DFT results

## IK5O2Pd (space group P4/mmm, #123)
r2SCAN+rVV10 results
ab-plane hole mass: 19 m_e
c-axis hole effective mass: 4.9 m_e

## Ca2GaGeP (space group P21/m)
r2SCAN+rVV10 results
elastic constant C44: 25.3 GPa
elastic constant C55: 18.3 GPa
elastic constant C66: 31.7 GPa
elastic constant C15: 10.5 GPa
elastic constant C25: 1.4 GPa
elastic constant C35: 3.5 GPa